Calculated properties

compound	symmetry	functional	remark	polycrystalline transverse sound velocity [km s⁻¹]	elastic-constant Debye temperature TD [K]
orthorhombic FeRu2V5	#65	PET-OMat-S (machine-learned potential)	-	3.488	492.2
monoclinic CsI4In2Rb	#5	PET-OMat-S (machine-learned potential)	-	0.967	85.90
monoclinic C3SSe2Y6	#12	SevenNet-l3i5 (machine-learned potential)	-	3.382	412.6
monoclinic HgMgSeTe3Zn2	#6	DFT-PBEsol	-	1.731	187.6
AgPt3	Pmmm	DFT-PBEsol	-	1.794	242.8
monoclinic GeHf3Mg2O10	#8	DFT-PBEsol	-	3.114	445.7
Na2La2Se3S	Cm	DFT-PBEsol	-	2.181	240.5
Ti3Rh2CoAl3	P-62m	DFT-PBEsol	-	3.064	421.9
orthorhombic CoGa5LaNi	#44	SevenNet-l3i5 (machine-learned potential)	-	1.860	242.4
orthorhombic Mg3S2Te	#36	PET-OMat-S (machine-learned potential)	-	2.429	273.2
orthorhombic Cr2HfMo2Zr	#44	HSE03	-	2.568	339.4
tetragonal Al2AsInP2	#119	DFT (LDA)	-	3.302	388.9
monoclinic B2CMg2	#12	DFT-PBEsol	-	3.226	459.0
monoclinic CdMgSe2	#8	PET-OMAD-S (machine-learned potential)	-	1.662	185.8
monoclinic Ga2Li2SSe3	#5	DFT-PBEsol	-	2.144	254.1
HfCu3Se2S2	Cmm2	PET-MAD-S 1.6 (machine-learned potential)	-	1.794	212.1
Ba2HfOS3	Immm	PBEsol+U	-	2.585	299.7
Y6C2NO3	C2/m	SevenNet-0 (machine-learned potential)	-	3.253	438.0
tetragonal BeCd2S4Zn	#111	DFT-PBEsol	-	2.534	310.2
orthorhombic Mg4MnSe2Te3	#44	DFT-PBEsol	not the ground state	1.778	192.7
monoclinic Li2SeSnTe3Zn	#8	DFT-PBEsol	-	1.585	173.1
monoclinic As2Au2Cs3Rb	#6	DFT-PBEsol	-	1.040	106.8
orthorhombic CuNi2Ta4	#65	EAM (force field)	-	1.546	211.1
Li2TlRhO4	P2/m	DFT-HSE06	-	2.224	339.1